Calculated properties

crystal & case & theory & remark & result \\
\hline
am-InGaZnO4 & O atom (bonded to 2 In, 1 Ga and 1 Zn; 2.46 Å from the defect) at an O vacancy holding one H (charge -1; as H on metal; the missing O was bonded to 3 In and 1 Ga; nearest metals Ga at 2.0 Å, Ga at 2.2 Å, In at 2.3 Å, In at 2.3 Å and In at 2.9 Å) & r2SCAN & such values missed their lab check; a learned potential made the glass; metals trap two of the electrons, and in HSE06 such forms are almost never as stable as charge +1; includes a lasting rearrangement of the glass & quadrupole coupling C_Q of ¹⁷O -2.58 MHz; field-gradient asymmetry η 0.67 \\
a-InGaZnO (In:Ga:Zn = 1:1:2) & O atom (bonded to 2 In, 1 Ga and 1 Zn at 1.86 to 2.23 Å), defect-free, quenched sample 5 & HSE06 on r2SCAN geometries & such values missed their lab check; a learned potential made the glass; the sign means little, as η is near 1 & quadrupole coupling C_Q of ¹⁷O 2.75 MHz \\
amorphous In-Ga-Zn oxide (In:Ga:Zn = 3:1:2) & O atom (bonded to 3 In at 2.04 to 2.12 Å), defect-free, quenched sample 5 & HSE06 on r2SCAN geometries & such values missed their lab check; a learned potential made the glass & quadrupole coupling C_Q of ¹⁷O 3.98 MHz \\
a-InGaZnO (In:Ga:Zn = 2:2:1) & O atom (neighbours In at 2.08 Å (which has 5 O), In at 2.08 Å (6 O), In at 2.11 Å (5 O); 2.6 Å from the defect) at interstitial H (charge -1; as H on metal; nearest metals In at 1.9 Å, In at 2.0 Å, Ga at 2.6 Å, Ga at 3.1 Å and In at 3.1 Å) & r2SCAN & such values missed their lab check; a learned potential made the glass; usually not the lowest form at this charge & quadrupole coupling C_Q of ¹⁷O 4.40 MHz; field-gradient asymmetry η 0.60 \\
amorphous ternary oxide containing indium and zinc in a mole ratio of 1 to 5 & O atom (bonded to 1 In and 3 Zn; 2.86 Å from the defect) at an O vacancy (charge 0; the missing O was bonded to 4 Zn; nearest metals Zn at 1.5 Å, Zn at 1.8 Å, Zn at 2.0 Å, Zn at 2.4 Å and Zn at 3.2 Å) & LAK on r2SCAN geometries & such values missed their lab check; a learned potential made the glass & quadrupole coupling C_Q of ¹⁷O -1.45 MHz \\
am-Ga2O3 & O atom (bonded to 4 Ga at 1.86 to 2.13 Å), defect-free, quenched sample 1 & HSE06 on r2SCAN geometries & such values missed their lab check; a learned potential made the glass & quadrupole coupling C_Q of ¹⁷O 3.15 MHz \\
am-In2O3 & O atom (bonded to 4 In; 3.18 Å from the defect) at an O vacancy (charge 0; the missing O was bonded to 3 In; nearest metals In at 1.5 Å, In at 2.0 Å, In at 2.3 Å, In at 3.4 Å and In at 3.6 Å) & LAK on r2SCAN geometries & such values missed their lab check; a learned potential made the glass; it may ionize in a larger cell & quadrupole coupling C_Q of ¹⁷O -1.84 MHz \\
amorphous ternary oxide containing indium and gallium in a mole ratio of 2 to 1 & O atom (bonded to 2 In and 1 Ga; 3.71 Å from the defect) at interstitial H (charge +1; as a hydroxyl; nearest metals Ga at 2.4 Å, In at 2.7 Å, Ga at 2.8 Å, Ga at 3.0 Å and In at 3.2 Å) & LAK on r2SCAN geometries & such values missed their lab check; a learned potential made the glass & quadrupole coupling C_Q of ¹⁷O 4.78 MHz \\